First-principles data

Q: What does MEAM (force field) give for Co2Ni3 in No. 166?
A: The elastic constant C44 is 83.15 GPa, the Poisson's ratio (Hill average) is 0.310, the longitudinal speed of sound in a polycrystal is 6.181 km/s, the transverse speed of sound in a polycrystal is 3.241 km/s and the elastic Debye temperature is 485.6 K.

Q: What does PBEsol give for CaRu2O6 in No. 162?
A: The elastic constant C44 is 41.58 GPa, the Poisson's ratio (Hill average) is 0.317, the longitudinal speed of sound in a polycrystal is 5.660 km/s, the transverse speed of sound in a polycrystal is 2.928 km/s and the elastic Debye temperature is 421.9 K.

Task: estimate the PET-OMat-S (machine-learned potential) result for TiCoNiZn in No. 119.
Answer: elastic constant C44 103.4 GPa, Poisson's ratio (Hill average) 0.348, longitudinal speed of sound in a polycrystal 5.603 km/s, transverse speed of sound in a polycrystal 2.704 km/s and elastic Debye temperature 390.9 K

Q: What does PET-OMat-S (machine-learned potential) give for AgCuAl2Te4 in No. 121?
A: The elastic constant C44 is 22.86 GPa, the Poisson's ratio (Hill average) is 0.334, the longitudinal speed of sound in a polycrystal is 3.665 km/s, the transverse speed of sound in a polycrystal is 1.830 km/s and the elastic Debye temperature is 197.5 K.

Q: What does MACE-MPA-0 (machine-learned potential) give for SrMgZn in P-6m2?
A: The elastic constant C44 is 20.32 GPa, the Poisson's ratio (Hill average) is 0.247, the longitudinal speed of sound in a polycrystal is 3.704 km/s, the transverse speed of sound in a polycrystal is 2.148 km/s and the elastic Debye temperature is 230.2 K.

Task: estimate the EAM (force field) result for WCo2Al in P4/mmm.
Answer: elastic constant C44 81.45 GPa, Poisson's ratio (Hill average) 0.340, longitudinal speed of sound in a polycrystal 4.441 km/s, transverse speed of sound in a polycrystal 2.186 km/s and elastic Debye temperature 304.6 K

Task: estimate the r2SCAN result for Cs4SSe in No. 166.
Answer: elastic constant C44 6.43 GPa, Poisson's ratio (Hill average) 0.333, longitudinal speed of sound in a polycrystal 2.407 km/s, transverse speed of sound in a polycrystal 1.204 km/s and elastic Debye temperature 110.8 K

Task: estimate the MACE-MPA-0 (machine-learned potential) result for NiCu4Al2 in No. 160.
Answer: elastic constant C44 48.52 GPa, Poisson's ratio (Hill average) 0.330, longitudinal speed of sound in a polycrystal 5.211 km/s, transverse speed of sound in a polycrystal 2.626 km/s and elastic Debye temperature 376.7 K

Q: What does PET-OMat-S (machine-learned potential) give for Cd4ZnS4Te in No. 119?
A: The elastic constant C44 is 24.05 GPa, the Poisson's ratio (Hill average) is 0.342, the longitudinal speed of sound in a polycrystal is 3.947 km/s, the transverse speed of sound in a polycrystal is 1.934 km/s and the elastic Debye temperature is 216.5 K.

Task: estimate the SevenNet-0 (machine-learned potential) result for SrRuP in No. 129.
Answer: elastic constant C44 3.57 GPa, Poisson's ratio (Hill average) 0.319, longitudinal speed of sound in a polycrystal 3.326 km/s, transverse speed of sound in a polycrystal 1.713 km/s and elastic Debye temperature 194.5 K

Task: estimate the PET-MAD-S 1.6 (machine-learned potential) result for LaHfGe3 in No. 194.
Answer: elastic constant C44 43.98 GPa, Poisson's ratio (Hill average) 0.249, longitudinal speed of sound in a polycrystal 4.381 km/s, transverse speed of sound in a polycrystal 2.533 km/s and elastic Debye temperature 299.8 K

Q: What does MACE-MPA-0 (machine-learned potential) give for FeCo4Pt in No. 191?
A: The elastic constant C44 is 32.30 GPa, the Poisson's ratio (Hill average) is 0.361, the longitudinal speed of sound in a polycrystal is 5.169 km/s, the transverse speed of sound in a polycrystal is 2.409 km/s and the elastic Debye temperature is 350.4 K.